Calculated properties

Formula  System  Theory  Remark  Result
H3PO4-facilitated reaction of water with Si(SiH3)3-SiH3 (a silicon cluster model) that breaks the Si–Si bond in aqueous solution  3 further explicit waters, etchant at 1 mol/L, an alternative to the lowest path found, direct path with no adduct  PBE0-D3(BJ)/SMD//B3LYP-D4  this method missed its lab check  free energy of activation ΔG_act (25 °C, max. rise from reactants or any prior minimum) 175.2 kJ mol⁻¹
bilayer of a-SiO2 on top of a-InGaZnO4  O atom (bonded to 2 Ga at 1.81 to 1.82 Å with an angle of 151°; 1.9 Å from the defect's centre; 3.9 Å into the amorphous InGaZnO4 from the interface) at a Ga vacancy with added 2 H (charge -1; 2.4 Å into the amorphous InGaZnO4 from the interface) in a stack  HSE06 ΔSCF  atoms' shifts narrowly missed their lab check; one small model of the interface; includes a wider rearrangement of the stack; atoms move off their sites  O 1s XPS peak shift toward higher binding energy from the average position inside the amorphous InGaZnO4 before the defect is introduced -0.21 eV